(0001) surface of β-Si$_3$N$_4$ bearing 6.0 NH$_2$ and 6.0 NH per square nanometer, band of the antisymmetric Hf-N stretch of NH2 bonded to Hf (2 modes per cell) at the reacting site before the step N-H* + N-Hf(NH2)3* → (N)2Hf(NH2)2* + NH3 (earlier: HfCl4 binds at N-H and loses Cl as HCl, then NH3 replaces the grafted group's Cl with NH2, releasing HCl (three times)), cell area 1.5 nm² / r²SCAN+rVV10 / average length of the bonds undergoing the stretching vibration 2.103 Å / Cartesian interatomic force constant along the bond 12.9 eV/Å²
α-cristobalite SiO$_2$(101) with a single-silanol density of 4.9 nm⁻², band of the O-H stretch of weakly hydrogen-bonded OH bonded to Si (one mode per cell) at the reacting site before the step O-MoCl4* + N2H4 → O-MoCl3(NHNH2)* + HCl (earlier: MoCl5 binds at O-H and loses Cl as HCl), cell area 1.6 nm² / PBEsol / average length of the bonds undergoing the stretching vibration 0.984 Å
amorphous InGaZnO$_4$ surface model (OH coverage = 6.9 nm⁻²), band of the W-F stretch of F bonded to W (the lower in wavenumber of 2 such; one mode per cell) at the reacting site after the step O-H* + O-WF5* → (O)2WF4* + HF (earlier: WF6 binds at O-H and loses F as HF), cell area 1.2 nm² / PBEsol (remark: one small patch, and a learned potential made the glass; the product may have lower forms) / average length of the bonds undergoing the stretching vibration 1.906 Å
Si(001)-(2×1) surface terminated with chlorine except at the reaction site, band of the Se-H stretch of weakly hydrogen-bonded SeH bonded to Si (one mode per cell) at the reacting site after the step H2Se(g) → SeH* + H* (at the two atoms of one dimer (bare Si and bare Si)), cell area 2.4 nm² / rev-vdW-DF2 (remark: the product may have lower forms) / average length of the bonds undergoing the stretching vibration 1.491 Å